DFT results

When an H atom (neighbours In at 1.91 Å (which has 5 O), In at 2.23 Å (4 O); nearest O at 2.62 and 2.64 Å) at an O vacancy holding one H (charge +1; as H on metal; the missing O was bonded to 3 In and 1 Ga; nearest metals In at 2.1 Å, Ga at 2.2 Å, In at 2.3 Å, In at 2.7 Å and Zn at 3.0 Å) in amorphous 4:1:1 indium-gallium-zinc oxide is calculated with LAK on r2SCAN geometries (remark: such values missed their lab check, which had only other elements; a learned potential made the glass), the NQCC C_Q for ²H is 0.023 MHz and the asymmetry parameter η of the electric field gradient tensor is 0.15.